Crystal  Symmetry  Theory  DOS near E_F (about ±0.4 eV) [states/eV per atom]
Bi2Zr6Mg  P31m, #157  r²SCAN  0.728